Computed values

As vacancy with added F near the interface of Al2O3 on cation-terminated In0.5Ga0.5As(001), 2.0 Å below interface 1 on the In0.5Ga0.5As side, top Al2O3/cation-terminated In0.5Ga0.5As(001) interface; hybrid DFT (HSE06) (remark: one site in one model; this method missed its lab check); trap energy E_T − E_V for the +2/0 transition, with respect to the In0.5Ga0.5As valence band: 0.19 eV